DFT results

transition-state theory on CCSD(T)//PBE0-D3(BJ) predicts that the gas-phase reaction Mo(NMe2)4 + NH3 → Mo(NH2)(NMe2)3 + HNMe2 (remark: not checked against measurements; the barrier from the reactants' complex may be much higher) has a log10(k′/s⁻¹), with k′ the pseudo-first-order rate constant at 100 Pa co-reactant and 200 °C of -3.3, a log10(k′/s⁻¹), with k′ the pseudo-first-order rate constant at 100 Pa co-reactant and 300 °C of -2.3 and a log10(k′/s⁻¹), with k′ the pseudo-first-order rate constant at 100 Pa co-reactant and 400 °C of -1.6. r²SCAN+rVV10 gives a 180° wall with an (010) wall plane in the polar o-phase (Pca2_1) of HfO2 (with the tetragonal pattern reversed and the polar layers shifted by half a cell, at +2% biaxial strain across the polar axis) (remark: not checked against measurements) a domain wall formation energy per unit area of 329.4 mJ/m², a polarization change across the domain wall, O staying in its cation tetrahedron of 93.4 μC/cm2 and an expansion normal to the domain wall of 4 pm. DFT-r2SCAN predicts that the polar Pca2₁ phase of ZrO2 with 6.25 cat.% Gd and compensating vacancies on 1.56% of O sites ((001) thin film under -3% biaxial strain, one quasirandom Zr30Gd2O63 supercell) (remark: not checked against measurements) has an orientationally averaged static dielectric constant, clamped cell of 28.8, a static dielectric constant normal to the film at fixed strain of 39.1, an ε_∞ (mean) of 4.98, an ε_11^S (static, a = long axis) of 20.3, a low-frequency dielectric constant along [010], clamped cell of 26.9 and a clamped static relative permittivity along the polar axis c of 39.1. TASK predicts that Si substituting for In near the a-HfO2/a-In3GaZn2O8 interface (distance from interface 1 into the amorphous In3GaZn2O8: 3.3 Å) (remark: one site in one model; shallow levels aren't counted) has a charge state stable throughout the band gap of amorphous In3GaZn2O8 of 1 e. r²SCAN with HSE06 band edges gives the Zr_Li defect in ferroelectric LiTaO3 (atoms exchanged with reservoirs of the pure elements) (remark: not checked against measurements) a formation energy ΔE_f with the Fermi level at the center of the bandgap of -4.50 eV and an equilibrium charge state for a mid-gap Fermi level of 3 e. ωB97M-V/SMD//B3LYP-D4 gives the reaction in water with reactants H2SO4 and Si(OH)2(OSiH3)2 and products Si(OH)2(OSiH3)(OS(O)2(OH)) and SiH3(OH) (un-ionized molecules at 1 M in pure water, without explicit solvation) (remark: checked against only a few measurements) a Gibbs free energy change for the reaction at 25 °C of 21.0 kJ mol⁻¹ and an electronic energy of reaction of 13.1 kJ mol⁻¹. DD-r²SCAN predicts that N on O's site in beta-Ga2O3 (C2/m) (on the O site with 4 Ga neighbours at a mean 2.01 Å, net spin 1 μB at charge 0 and 0 μB at charge -1, in a metastable form at charge 0) (remark: the host also self-traps holes; such barriers missed their lab check, and real ones can be far lower) has a Marcus hole-capture barrier, q = -1 of 0.16 eV. optB88-vdW//rev-vdW-DF2 gives Ta(NH) adsorbed on the N-terminated (10-11) surface of ε-TaN (remark: the same calculation in rev-vdW-DF2 missed its lab check) a formation energy referenced to solid Ta and gas-phase NH3 and H2 of -0.73 eV.